{"formula": "MoTe2", "sg": "P6_3/mmc, no. 194", "xc": "the study of doping limits (r2SCAN+rVV10, against HSE06's band edges)", "n-type doping limit below the conduction band minimum [eV]": -0.86, "Fermi-level limit for hole doping, measured upward from the top of the valence band [eV]": -1.19}
{"formula": "Ce2Nd2O7", "sg": "Fd-3m, no. 227", "case": "(111)-oriented surface", "xc": "r2SCAN meta-GGA", "remark": "may be polar", "surface formation energy [J/m^2]": 1.1}
{"formula": "Sr23Hf4OsO32", "sg": "Cmmm, no. 65", "xc": "r2SCAN meta-GGA", "volume per atom [Å³ per atom]": 17}
{"formula": "Cu2In2TeS3", "sg": "C2, no. 5", "xc": "HSE06 hybrid DFT", "computed band-gap energy [eV]": 1.2}
{"formula": "α-Li2O", "xc": "an optimally tuned hybrid", "computed band-gap energy [eV]": 8.4, "experiment": "band gap = 8.0 eV (single crystal)"}
{"formula": "Ti3Pt", "sg": "Pm-3n, no. 223", "case": "(100)-oriented surface", "xc": "r2SCAN meta-GGA", "DFT-r2SCAN adsorption energy of atomic fluorine [eV]": -2.503}
{"formula": "testibiopalladite (PdSbTe)", "case": "H interstitial", "xc": "r2SCAN meta-GGA", "H–host binding energy for a single guest atom [eV]": -0.72, "ΔV_rel(H_i) [Å^3]": 10.9, "H-induced change in net cell magnetic moment (one atom added) [μB]": 0.00}
{"formula": "Cd4Te3S", "sg": "Pmm2, no. 25", "xc": "r2SCAN+rVV10", "shear modulus G [GPa]": 14, "Young's modulus [GPa]": 38}
{"formula": "Tm2Co3Os", "sg": "P63/mmc", "xc": "revTPSS", "volume per atom [Å³ per atom]": 15}
{"formula": "Mg5SeS4", "sg": "I4/mmm, no. 139", "xc": "HSE06 hybrid DFT", "computed Eg^dir [eV]": 3.68}
{"formula": "MgPt5", "sg": "Cmmm, no. 65", "case": "(010)-oriented surface", "xc": "r2SCAN meta-GGA", "surface formation energy [J/m^2]": 1.9}
{"formula": "Y5In3", "sg": "P6_3/mcm, no. 193", "xc": "r2SCAN meta-GGA", "volume per atom [Å³ per atom]": 29}
{"formula": "BiSbSe3", "sg": "Pnma, no. 62", "xc": "HSE06+D3", "computed Eg^dir [eV]": 1.27, "computed energy gap including spin-orbit interaction [eV]": 0.86, "crystal density [g cm⁻³]": 7.25, "formation energy with respect to competing phases [meV per atom]": -2}
{"formula": "Mg2CdO3", "sg": "P-3m1, no. 164", "xc": "r2SCAN+rVV10", "E_form [eV per atom]": -2.4}
{"formula": "Cu2VO5", "sg": "P2_1/c, no. 14", "xc": "r2SCAN+U+rVV10", "bulk modulus [GPa]": 62}
{"formula": "RbHoO2", "sg": "R-3m", "xc": "HSE06 hybrid DFT", "remark": "4f levels left out", "computed Eg^dir [eV]": 5.30}